Calculated properties

With rev-vdW-DF2, we obtain for the reaction MoCp(CO)(NO)* → MoCp(NO)* + CO* on Mo(321) (remark: this method puts whole depositions too far uphill) a reaction energy (each species adsorbed separately) of 0.02 eV.
Calculations on the reaction PtF3* → PtF2* + F* on Si-terminated PtSi(011) (axes b < a < c) with rev-vdW-DF2 (remark: this method puts whole depositions too far uphill) yield a reaction energy (each species adsorbed separately) of -1.18 eV.
With optB88-vdW//rev-vdW-DF2, we obtain for CH2NH2* dissociation to CHNH2* + H* on the CoSi2(110) surface exposing both Co and Si (remark: not checked against measurements) a reaction energy (each species adsorbed separately) of 0.42 eV.
With r2SCAN+rVV10, we obtain for the reaction [C5H14NSi]* + MoO2Cl2 → Cl* + [C5H14NSi]MoO2Cl* at a full inhibitor layer of (dimethylamino)trimethylsilane (bound by SiMe3(NMe2) → SiC5H14N* + ½ H2; 2.0 per nm²) on bare Co(0001) (1.47 nm² cell) (remark: not checked against measurements; other bonds change too) a reaction energy (from the separated reactants to the adsorbed products) of -3.09 eV.